Simulation summary

At the r²SCAN level, AlBaGe (P-6m2) shows a ρ of 4.61 g/cm³, an energy relative to the most stable decomposition products of -22 meV/atom, a cohesive energy of 3.74 eV per atom and a total DOS at the Fermi energy of 0.46 per eV per atom. According to r2SCAN+rVV10, ReTe2 (P-1) has a ρ of 9.40 g/cm³, an energy relative to the most stable decomposition products of 60 meV/atom and a cohesive energy of 4.44 eV per atom. Experiment gives ReTe2 (orthorhombic, Pbca) a density of 9.712 g/cm³ (X-ray density). According to r²SCAN, Be₂ISb (I-42d) has a ρ of 4.58 g/cm³, an energy relative to the most stable decomposition products of 219 meV/atom and a cohesive energy of 2.89 eV per atom. According to r²SCAN, N₃NaTa₂ (P-3m1) has a ρ of 10.29 g/cm³, an energy relative to the most stable decomposition products of 96 meV/atom, a cohesive energy of 6.33 eV per atom and a total DOS at the Fermi energy of 0.15 per eV per atom. At the r²SCAN level, N₃W₂ (P-31m) shows a ρ of 11.99 g/cm³, a cohesive energy of 6.22 eV per atom and a total DOS at the Fermi energy of 0.266 per eV per atom. At the r2SCAN+rVV10 level, LiAg2P3S9 (C2/m) shows a ρ of 3.21 g/cm³, an energy relative to the most stable decomposition products of 6 meV/atom and a cohesive energy of 3.47 eV per atom. According to r2SCAN+rVV10, ordered Ba₀.₅Sr₀.₅SiN₂ (Pbca) has a ρ of 5.13 g/cm³, an energy relative to the most stable decomposition products of 68 meV/atom and a cohesive energy of 5.51 eV per atom. At the r²SCAN level, CNbTa (P-3m1) shows a ρ of 11.33 g/cm³, an energy relative to the most stable decomposition products of 5 meV/atom, a cohesive energy of 7.97 eV per atom and a total DOS at the Fermi energy of 0.24 per eV per atom.